Calculated properties

crystal; space group; functional; result
TiSnSi2O8; Pm, #6; DFT (PBE); "density 4.949 g/cm³; mean distance to the nearest neighbour 1.863 Å; lattice constant a 4.454 Å; lattice constant b 2.907 Å; lattice constant c 9.090 Å; β of the conventional cell 90.07 °"
ScIn2AlN4; Cm, #8; DFT (PBEsol); volume 13.8 Å³ per atom